First-principles data

C₁₄H₁₈N₂O₅ (P1̄) was studied in hybrid DFT (HSE06), where its calculated minimum direct energy gap equals 3.90 eV and its calculated fundamental gap including spin–orbit effects equals 3.86 eV.
Within r²SCAN+rVV10, Cs₂Ag₂NpTe₄ (C2/m) is found to have a calculated minimum direct energy gap of 0.50 eV and a calculated fundamental gap including spin–orbit effects of 0.36 eV.
Within hybrid DFT (HSE06), FrAgF₆ (R3̄m) is found to have a calculated minimum direct energy gap of 3.69 eV, a calculated fundamental gap including spin–orbit effects of 2.91 eV and a calculated spin-orbit-corrected direct band-gap energy of 2.98 eV.
CoSn(BO3)2 (R-3) was studied in GW (G0W0 from r²SCAN), where its calculated minimum direct energy gap equals 4.51 eV, its calculated fundamental gap including spin–orbit effects equals 4.28 eV, its absolute energy difference between the majority- and minority-spin VBMs equals 0.88 eV, its magnitude of the conduction-band-edge exchange splitting equals 0.17 eV, its renormalisation factor Z at the valence-band maximum equals 0.72 and its Z_CBM equals 0.83.
C₁₄H₁₂CdN₄O₅S₂ (C2/c) was studied in hybrid DFT (HSE06), where its calculated minimum direct energy gap equals 3.35 eV and its calculated fundamental gap including spin–orbit effects equals 3.30 eV.
Within hybrid DFT (HSE06), Rb3MnO4 (C2) is found to have a calculated minimum direct energy gap of 3.81 eV.
Within hybrid DFT (HSE06), KC4O3SF9 (P-1) is found to have a calculated minimum direct energy gap of 7.59 eV and a calculated fundamental gap including spin–orbit effects of 7.59 eV.
Within hybrid DFT (HSE06), NaCd₂MnBr₈ (P2/m) is found to have a calculated minimum direct energy gap of 1.36 eV.